Simulation summary

| crystal | symmetry | system | method | calculated band gap [eV] |
|---|---|---|---|---|
| Hf2ZrAl | Pmm2 | -0.8% biaxial strain in the (010) plane | r²SCAN | 0.0 |